Computed values

crystal & space group & functional & result \\
\hline
monoclinic RbTl$_2$U$_3$Se$_8$ & No. 8 & r2SCAN+rVV10 & number of electrons in occupied 4p states per Rb atom 6.0; DOS-weighted average of E − E$_F$ over occupied Rb 4p states -11.04 eV; number of electrons in occupied 6s states per Tl atom 1.9; DOS-weighted average of E − E$_F$ over occupied Tl 6s states -4.77 eV; number of electrons in occupied 6p states per Tl atom 1.0; number of electrons in occupied 6d states per U atom 2.4 \\
B$_{2}$Ba$_{2}$S$_{6}$Zn & C2/m, #12 & r²SCAN & number of electrons in occupied 5p states per Ba atom 6.0; centroid of the occupied Ba 5p PDOS (E$_{VBM}$ = 0) -12.19 eV; number of electrons in occupied 3d states per Zn atom 10; centroid of the occupied Zn 3d PDOS (E$_{VBM}$ = 0) -6.75 eV; number of electrons in occupied 2p states per B atom 2.3; number of electrons in occupied 3p states per S atom 4.9 \\